{"compound": "clean (111) facet of Cu", "system": "AlCl3 adsorbed on a full inhibitor layer of aniline (bound by aniline → C6H6N* + ½ H2; 5.4 per nm²), 1.48 nm² supercell", "method": "optB88-vdW//r2SCAN+rVV10", "remark": "not checked against measurements", "molecular adsorption energy (negative if bound) [eV]": -0.78}
{"compound": "amorphous SiO2 with 4.1 OH per nm²", "system": "dicarbonyl(cyclopentadienyl)cobalt adsorbed on a full inhibitor layer of acetic acid (bound by AcOH + OH* → C2H3O2* + H2O; 3.4 per nm²), less one molecule per cell,, 1.45 nm² cell", "method": "r2SCAN+rVV10", "remark": "not checked against measurements; one patch of a glass that a learned potential made; the slab has a lower form", "molecular adsorption energy (negative if bound) [eV]": -0.69}
{"compound": "amorphous Al2O3 surface with an OH density of 7.2 nm⁻²", "system": "diethylzinc adsorbed on a full inhibitor layer of (dimethylamino)trimethylsilane (bound by SiMe3(NMe2) + H* → SiC3H9* + C2H7N; 2.7 per nm²), 1.11 nm² supercell", "method": "r2SCAN+rVV10", "remark": "not checked against measurements; one patch of a glass that a learned potential made; the slab has a lower form", "molecular adsorption energy (negative if bound) [eV]": -0.75}
{"compound": "distorted bare cubic TaN(100) surface", "system": "pentakis(dimethylamido)tantalum adsorbed on a full inhibitor layer of acetic acid (bound by AcOH → C2H3O2* + ½ H2; 5.2 per nm²), 1.54 nm² supercell", "method": "optB88-vdW//r2SCAN+rVV10", "remark": "not checked against measurements; its electronic state is in doubt; the ideal slab's distortion is peculiar to this cell", "molecular adsorption energy (negative if bound) [eV]": -0.76}
{"compound": "native-oxide model for ruthenium consisting of a disordered RuO2 layer on Ru(0001) with 3.8 OH per square nanometre", "system": "tetrakis(dimethylamido)hafnium adsorbed on a full inhibitor layer of acetylacetone (enol) (bound by Hacac + OH* → C5H7O2* + H2O; 2.5 per nm²), less one molecule per cell,, 1.57 nm² supercell", "method": "r2SCAN+rVV10", "remark": "not checked against measurements; one patch of a glass that a learned potential made", "molecular adsorption energy (negative if bound) [eV]": -1.51}
{"compound": "bare TiC(100)", "system": "tetrakis(dimethylamido)hafnium adsorbed on a full inhibitor layer of butanethiol (bound by BuSH → C4H9S* + H*; 2.5 per nm²), less one molecule per cell,, 1.21 nm² cell", "method": "r2SCAN+rVV10", "remark": "not checked against measurements; crowded by its periodic images", "molecular adsorption energy (negative if bound) [eV]": -2.03}
{"compound": "pristine TiN(100)", "system": "tricarbonyl(trimethylenemethane)ruthenium adsorbed on a full inhibitor layer of diethyl sulfide (bound by Et2S → C2H5S* + C2H5*; 2.2 per nm²), less one molecule per cell,, 1.78 nm² supercell", "method": "optB88-vdW//r2SCAN+rVV10", "remark": "not checked against measurements", "molecular adsorption energy (negative if bound) [eV]": -1.16}
{"compound": "clean (110) facet of W", "system": "HfCl4 adsorbed on a full inhibitor layer of (dimethylamino)dimethyl(3,3,3-trifluoropropyl)silane (bound by SiMe2(C2H4CF3)(NMe2) → SiC6H13NF3* + CH3*; 1.3 per nm²), 1.48 nm² supercell", "method": "rev-vdW-DF2//r2SCAN+rVV10", "remark": "not checked against measurements; the inhibitors move aside, over an unknown barrier", "molecular adsorption energy (negative if bound) [eV]": -1.57}
{"compound": "bare Ru(0001)", "system": "tris(acetylacetonato)iridium adsorbed on a full inhibitor layer of (dimethylamino)trimethylsilane (bound by SiMe3(NMe2) → SiC5H14N* + ½ H2; 1.9 per nm²), 1.57 nm² cell", "method": "r2SCAN+rVV10", "remark": "not checked against measurements", "molecular adsorption energy (negative if bound) [eV]": -0.83}
{"compound": "amorphous HfO2 surface with an OH density of 6.7 nm⁻²", "system": "MoCl5 adsorbed on a full inhibitor layer of trimethoxy(propyl)silane (bound by Si(nPr)(OMe)3 + H* → SiC5H13O2* + CH4O; 2.5 per nm²), 1.19 nm² supercell", "method": "HSE06-D3(BJ)//r2SCAN+rVV10", "remark": "not checked against measurements; its electronic state is in doubt; one patch of a glass that a learned potential made", "molecular adsorption energy (negative if bound) [eV]": -0.58}
{"compound": "amorphous Ta2O5 with 4.7 OH per nm²", "system": "bis(cyclopentadienyl)dihydridomolybdenum adsorbed, 1.27 nm² cell", "method": "r2SCAN+rVV10", "remark": "not checked against measurements; one patch of a glass that a learned potential made; the slab has a lower form", "molecular adsorption energy (negative if bound) [eV]": -1.33}
{"compound": "bare WC(0001), ending in W", "system": "MoF6 adsorbed, 0.88 nm² cell", "method": "rev-vdW-DF2//r2SCAN+rVV10", "remark": "not checked against measurements", "molecular adsorption energy (negative if bound) [eV]": -2.41}